First-principles data

According to evGW0@r2SCAN, BiTlTe2 in R3m has a calculated band gap of 1.04 eV.

At the SOGGA level, ordered Cd0.2Zn0.8Se0.8Te0.2 in R3m ((11-20) biaxial strain, ε = -0.8%) shows a calculated band gap of 0.00 eV.

According to HSE, ScZrRuCu in P4mm has a calculated band gap of 0.00 eV.

According to HSE, SnPb4Se2Te3 in R3m ((0001) biaxial strain, ε = -1.5%) has a calculated band gap of 0.43 eV.

At the DD-RSH-CAM level, LaS2 in C2/m shows a calculated band gap of 3.02 eV.

According to optB88-vdW, WTi4 in R-3m has a calculated band gap of 0.00 eV.

At the revTPSS level, Ti2MgC in P63/mmc shows a calculated band gap of 0.00 eV.

At the r²SCAN level, AgSbS in C2/m (at 4.5 GPa) shows a calculated band gap of 0.00 eV.

According to HSE, AlGeO3 in P-31m (at 10 GPa) has a calculated band gap of 5.76 eV.

According to HSE, Pt2Nb in Immm (sheared by +3% between the [100] and [001] axes) has a calculated band gap of 0.00 eV.

According to HSE, PtCa2Se in R-3m has a calculated band gap of 1.39 eV.

According to LDA, AlCuMo in I4mm has a calculated band gap of 0.00 eV.

At the mBJ level, Sn2HfGeO8 in Cmmm shows a calculated band gap of 3.53 eV.

At the PBE0 level, AgBaP in P63/mmc shows a calculated band gap of 1.42 eV.

According to GAM, SnAu2Cu2Sc in Imm2 has a calculated band gap of 0.00 eV.

At the r²SCAN level, KN3 in R-3m shows a calculated band gap of 4.71 eV.